Q: What does DD-PBE0 on HSE06 geometries give for a pair made of hafnium incorporated on the aluminum sublattice and zinc incorporated on the aluminum sublattice (Hf<sub>Al</sub>–Zn<sub>Al</sub>) in AlN (charge +1, spin 1/2, about Cs symmetry, nucleus: N with 3 Al at 1.85 to 1.88 Å and 1 Zn at 1.96 Å, 3.31 Å from the atom with the most spin, mean of 2 alike)?
A: The isotropic ¹⁴N hfcc is 2.31 MHz, the ¹⁴N anisotropic hyperfine constant b (A∥ = a + 2b) is 3.14 MHz, the ¹⁴N quadrupole coupling constant e²qQ/h is 1.08 MHz and the spin density integrated over the atom's Voronoi cell is 0.058 electrons.

Q: What does DD-PBE0 on HSE06 geometries give for an iridium interstitial (Ir<sub>i</sub>) in beta-N<sub>4</sub>Si<sub>3</sub> in P6<sub>3</sub>/m, #176 (charge -2, spin 1/2, about C3h symmetry, nucleus: N with 3 Si at 1.73 to 1.75 Å, 5.42 Å from the atom with the most spin, mean of 6 alike) (remark: this charge is never the stable one)?
A: The isotropic ¹⁴N hfcc is 0.80 MHz, the ¹⁴N anisotropic hyperfine constant b (A∥ = a + 2b) is 0.10 MHz, the ¹⁴N quadrupole coupling constant e²qQ/h is -2.45 MHz and the spin density integrated over the atom's Voronoi cell is 0.002 electrons.

Task: estimate the PBEsol on HSE06 geometries result for Si on B's site next to a vacancy of N in BN in F-43m (charge -1, spin 1/2, about C1 symmetry, nucleus: N with 4 B at 1.55 to 1.58 Å, 1.55 Å from the atom with the most spin).
Answer: isotropic ¹⁴N hfcc 9.60 MHz, ¹⁴N anisotropic hyperfine constant b (A∥ = a + 2b) 2.18 MHz and spin density integrated over the atom's Voronoi cell 0.037 electrons

Q: What does PBEsol on HSE06 geometries give for a pair made of calcium incorporated on the gallium sublattice and sulfur incorporated on the nitrogen sublattice (Ca<sub>Ga</sub>–S<sub>N</sub>) in GaN (charge +1, spin 1/2, about Cs symmetry, nucleus: N with 4 Ga at 1.92 to 1.96 Å, 2.86 Å from the atom with the most spin, mean of 2 alike)?
A: The isotropic ¹⁴N hfcc is 2.33 MHz, the ¹⁴N anisotropic hyperfine constant b (A∥ = a + 2b) is 3.25 MHz, the ¹⁴N quadrupole coupling constant e²qQ/h is 0.24 MHz and the spin density integrated over the atom's Voronoi cell is 0.061 electrons.